VFe₃Ga (space group Cmcm, orthorhombic) by r²SCAN → calculated band gap 0.00 eV
SrRh₆Sb₃As (space group P6̄m2, hexagonal) by r²SCAN → calculated band gap 0.00 eV
Rb3NaOs2O8 (space group P-3m1) by HSE → calculated band gap 2.45 eV
AlTa₄Te₈ (space group F4̄3m, cubic) by HSE → calculated band gap 0.00 eV
Cs₂UOI₅ (space group I4mm, tetragonal) by HSE → calculated band gap 2.76 eV
TaIr2 (space group Cmmm) by r²SCAN → calculated band gap 0.00 eV
C₁₆H₁₃NO (space group P1̄, triclinic) by HSE → calculated band gap 2.48 eV
K₂ErYTe₄ (space group P2/m, monoclinic) by r²SCAN+rVV10 (remark: 4f levels left out) → calculated band gap 1.58 eV
Cs₂Tl₃NpO₆ (space group C2/m, monoclinic) by HSE → calculated band gap 2.40 eV
TlYS2 (space group R-3m) by GW (G0W0 from r²SCAN) → calculated band gap 2.55 eV
C14H8Ag2N8 (space group P-1) by HSE → calculated band gap 2.96 eV
Pb6Sb6S17 (space group P21212) by HSE → calculated band gap 1.58 eV